DFT results

compound, case, functional, remark, ³¹P isotropic hyperfine interaction a_iso [MHz], ³¹P anisotropic hyperfine coupling constant b (A∥ = a + 2b) [MHz]
zinc-blende gallium phosphide, "substitutional zinc on the gallium site adjacent to substitutional zinc on the gallium site, charge -1, spin 1/2, about C2v symmetry, nucleus: P with 4 Ga at 2.35 to 2.37 Å, 3.84 Å from the atom with the most spin, mean of 4 alike", PBEsol on HSE06 geometries, probably depends on the cell's size; the isotropic part lacks core polarization; in a test radical the isotropic part was over 25% off the all-electron value, 4.57, 6.89
zinc-blende indium phosphide, "substitutional gallium on the phosphorus site, charge +3, spin 1/2, about Cs symmetry, nucleus: P with 4 In at 2.51 to 2.58 Å, 4.52 Å from the atom with the most spin, mean of 2 alike", DFT-HSE06, this charge is never the stable one; the isotropic part lacks core polarization, 33.8, 15.7